Calculated properties

Within LDA, NiAuIn4 (P4/mmm) (remark: doubtful: it includes the strain energy of another functional's geometry) is found to have a formation energy of -0.2 eV atom⁻¹.